Task: estimate the LC-ωPBE result for a Si dangling bond (backed by three Si, a centre of the Pb family) near the interface of SiO2 on Si0.75Ge0.25(110) coherently strained to Si (0.7 Å into the Si0.75Ge0.25 from interface 2, total charge 0, reaction: Si• + H2O → Si-OH + H) (remark: one path at one site in one model; the bonds that change differ from those named; the released atom ends up bonded, not free; not checked against measurements).
Answer: apparent activation energy relative to the separated neutral dangling bond and gas-phase H2O 1.41 eV